Crystal  System  Theory  Si-Cl bond length of the newly formed bond in the product [Å]
Si(100)-(2×1), with one H on each dimer atom  reaction Si-H* + SiMe3Cl → Si-Cl* + SiHMe3 (ligand's swap with surface hydrogen), 1.18 nm² cell  r2SCAN+rVV10  2.08